compound; space group; functional; result
orthorhombic YZr₄N₆; #63; GGA-PBEsol; net magnetization 0.00 Bohr magnetons per atom
orthorhombic TiTa₂Mo; #71; r²SCAN; "ρ_calc 12.26 g/cm^3; E_hull (compound itself excluded from the hull) 52 meV atom⁻¹; atomization energy per atom 6.62 eV per atom; density of states at the Fermi energy 1.01 per eV per atom"
monoclinic ZrAl₃₁Bi₁₆Sb₁₆; #5; r2SCAN+rVV10; "ρ_calc 5.26 g/cm^3; E_hull (compound itself excluded from the hull) 67 meV atom⁻¹; atomization energy per atom 3.33 eV per atom"
orthorhombic Ga₂AlN₃; #44; r2SCAN+rVV10; "ρ_calc 5.25 g/cm^3; E_hull (compound itself excluded from the hull) 12 meV atom⁻¹; atomization energy per atom 5.05 eV per atom"
chalcopyrite lithium indium telluride; -; r2SCAN+rVV10; E_form of the lowest-energy stoichiometric antisite pair 0.93 eV
monoclinic La₂Sc₃Ga₄(100); #14; r2SCAN+rVV10; E_surf 1.33 J m-2
cubic ordered W₀.₈₇₅Mo₀.₁₂₅(110); #229; RPBE; "ΔE_H (RPBE) -0.61 eV; ΔE_N (RPBE) -1.67 eV; ΔE_H* − ΔE_N* (RPBE) 1.06 eV"
Sr2FeO4; I4/mmm; r²SCAN; formation energy from the elements -2.53 eV per atom